First-principles data

At the TASK on r2SCAN geometries level, BAs (F-43m) with Be on 6.25% of the B sites (2.3×10²¹ cm⁻³) (periodic array of neutral dopants, at the undoped r2SCAN lattice, no spin-orbit coupling) (remark: not checked against measurements) shows a computed band gap of the pristine host of 1.574 eV. At the r2SCAN level, Te-substituted BAs (F-43m, As-site dopant fraction 6.25%, dopant concentration 2.3×10²¹ cm⁻³) (periodic array of neutral dopants, at the undoped r2SCAN lattice, no spin-orbit coupling) (remark: not checked against measurements) shows a computed band gap of the pristine host of 1.364 eV. At the TASK on r2SCAN geometries level, AlN (P63mc) with Y on 2.78% of the Al sites (1.3×10²¹ cm⁻³) (periodic array of neutral dopants, at the undoped r2SCAN lattice, no spin-orbit coupling) (remark: not checked against measurements) shows a computed band gap of the pristine host of 5.876 eV. According to HSE06 on r2SCAN+rVV10 geometries, antimony-doped 2H-WS2 (P63/mmc) at a doping concentration of 2.3×10²¹ cm⁻³ (6.25% of S sites) (bulk layered crystal, periodic array of neutral dopants, at the undoped r2SCAN+rVV10 lattice, no spin-orbit coupling) (remark: not checked against measurements) has a computed band gap of the pristine host of 1.576 eV. At the r2SCAN on r2SCAN+rVV10 geometries level, 2H-MoSe2 (space group P63/mmc) with Cl replacing 2.08% of the Se atoms (6.7×10²⁰ cm⁻³) (bulk layered crystal, periodic array of neutral dopants, at the undoped r2SCAN+rVV10 lattice, site symmetry 3m, no spin-orbit coupling) (remark: not checked against measurements) shows a computed band gap of the pristine host of 0.998 eV. According to TASK on r2SCAN geometries, bulk GaP (F-43m) in which 3.12% of the gallium sites are occupied by carbon (impurity density 7.7×10²⁰ cm⁻³) (periodic array of neutral dopants, at the undoped r2SCAN lattice, no spin-orbit coupling) (remark: not checked against measurements) has a computed band gap of the pristine host of 2.371 eV. According to LAK on r2SCAN geometries, V-doped Si3Ge (P-4m2, 2.08% of Si sites substituted, 7.5×10²⁰ cm⁻³) (ordered alloy, periodic array of neutral dopants, site beside 2 Si and 2 Ge, at the undoped r2SCAN lattice, site symmetry mm2, no spin-orbit coupling) (remark: not checked against measurements) has a computed band gap of the pristine host of 0.929 eV. According to TASK on r2SCAN geometries, InN (P63mc) at a doping level of 2.0×10²¹ cm⁻³ (6.25% substitution of N by Se) (periodic array of neutral dopants, at the undoped r2SCAN lattice, no spin-orbit coupling) (remark: not checked against measurements) has a computed band gap of the pristine host of 0.585 eV.